DFT-r2SCAN gives intermetallic Zr2Zn3Ga [#69] a near-Fermi-level density of states (DOS, window half-width ≈ 0.4 eV) of 0.463 states/eV per atom.